With r²SCAN+rVV10, we obtain for the (10-10) surface of ScCo2 [P63/mmc] (8.2 Å film) a D(E) averaged from about 0.2 eV below to about 0.2 eV above EF of 0.783 states/eV per atom, a spin polarization around the Fermi energy of -33.67 % and a largest atomic spin magnetic moment of 1.964 μB.
Calculations on orthorhombic Al2 Ge1 O5 [Cmcm] with MACE-MPA-0 (machine-learned potential) yield an incompressibility of 186 GPa.
Calculations on Ti2Ta [P6/mmm] with DFT-PBEsol yield an atomic volume of 16.9 Å³/atom.
With r²SCAN+rVV10, we obtain for monoclinic Hf1 O4 V1 [C2/m] a largest atomic spin magnetic moment of 0.785 μB.